DFT results

vdW-DF2 predicts that the (010) face of orthorhombic Pt5AgZn6 (space group Cmmm) (6.0 Å film) has a calculated band gap of 0.00 eV.
HSE12 predicts that a (010) film of BeHg4Te5 (about 9 Å thick (on the ordered crystal's own axes), with Se for the outermost Te) has a calculated band gap of 1.62 eV.